Q: What does r²SCAN + SOC give for holes in In$_2$SnTe$_4$ [I-4] (remark: The undoped crystal's own electrons and holes change the coefficient by 10 μV/K or more up to 10¹⁹ per cm³ at 600 K and up to 10¹⁹ at 900 K, and the second set's often at heavier doping and lower temperature too. Those values, of which some even have their sign reversed, hang on the gap, and on giving electrons and holes the same relaxation time. r2SCAN usually makes a gap too narrow. HSE06 gives these bands a gap of 0.66 eV)?
A: The Seebeck coefficient α for a doping density of 1e+18/cm³ at 600 K is 216 μV K⁻¹, the Seebeck coefficient α for a doping density of 1e+19/cm³ at 600 K is 455 μV K⁻¹, the Seebeck coefficient α for a doping density of 1e+20/cm³ at 600 K is 275 μV K⁻¹ and the Seebeck coefficient α for a doping density of 1e+21/cm³ at 600 K is 101 μV K⁻¹.